DFT results

orthorhombic BaGe6 in Cmcm by r2SCAN -> number of electrons in occupied 5p states per Ba atom 6.0, occupied Ba 5p band center relative to the Fermi level -14.34 eV, number of electrons in occupied 4s states per Ge atom 1.4, occupied Ge 4s band center relative to the Fermi level -8.87 eV, number of electrons in occupied 4p states per Ge atom 2.8, occupied Ge 4p band center relative to the Fermi level -3.80 eV
tetragonal CaPd2Ag in P4/mmm by r2SCAN -> Ca 3d projected DOS at the Fermi level (states/eV per Ca atom) 0.25, Pd 4d projected DOS at the Fermi level (states/eV per Pd atom) 0.10, Ag 4d projected DOS at the Fermi level (states/eV per Ag atom) 0.023
Ba3NpHf2O9 in P-3m1 by r2SCAN -> volume per atom 15.5 Å³/atom
monoclinic YScPt2 in P2_1/m by r2SCAN -> unscreened Drude plasma energy 4.41 eV, minimum unscreened ħω_p over polarizations 3.85 eV, lowest plasmon frequency 12.57 eV, LSPR quality factor −ε′/ε″ (λ = 633 nm) 0.38, solar absorptivity of the opaque material 41 %, daylight transmittance of a 10 nm film 31 %
cubic Ca2RuH6 in Fm-3m by HSE06 -> calculated VBM–CBM gap 3.91 eV
YCo12B6 in R-3m by r2SCAN -> compression modulus 214 GPa
tetragonal LiCaAlSi2 in I-4m2 by r2SCAN -> number of electrons in occupied 3p states per Al atom 2.3, occupied Al 3p band center relative to the Fermi level -4.27 eV, number of electrons in occupied 3p states per Si atom 3.5, occupied Si 3p band center relative to the Fermi level -3.19 eV
rhombohedral K4Np3HfS8 in R-3m by r2SCAN+rVV10 -> magnitude of the Np spin magnetic moment with spin-orbit coupling 3.50 Bohr magnetons, magnitude of the Hf spin magnetic moment with spin-orbit coupling 0.20 Bohr magnetons